compound  theory  spacing [Å]
Cu(111) on Nb2O5(110) (B-type pentoxide structure)  r2SCAN+rVV10  1.94
W(110) on VC(110) (rock salt structure)  r2SCAN+rVV10  1.52
Li(110)/LiF(001)  r2SCAN+rVV10  2.19
Al(111)/YAlO<sub>3</sub>(100)  r2SCAN+rVV10  2.04
Ba(110)/AlN(10−10)  r2SCAN+rVV10  2.30
Pt(111) on BeAl2O4(100) (olivine structure)  r2SCAN+rVV10  2.09
Co(0001)/LiNbO<sub>3</sub>(11−20)  r2SCAN+rVV10  1.47
CuZn(110) on ZrO2(001) (baddeleyite structure)  r2SCAN+rVV10  1.84
Al<sub>3</sub>Sc(111)/La<sub>2</sub>O<sub>3</sub>(0001)  r2SCAN+rVV10  2.05
RuAl(110)/Sr-terminated SrZrO<sub>3</sub>(010)  r2SCAN+rVV10  2.40
TiN(001)/α-cristobalite-structured SiO<sub>2</sub>(111)  r2SCAN+rVV10  2.04
CuPd(110) on Li-ended LiAlO2(101) (γ-LiAlO2 structure)  r2SCAN+rVV10  1.74
Ru(0001)/BiOCl(001)  r2SCAN+rVV10  2.43
Ir(001) on Ta-ended Ta2B(001) (CuAl2 structure)  r2SCAN+rVV10  2.17
Cd(0001)/tetragonal zirconia-structured ZrO<sub>2</sub>(001)  r2SCAN+rVV10  2.68
W(110)/Li<sub>2</sub>O(111)  r2SCAN+rVV10  2.73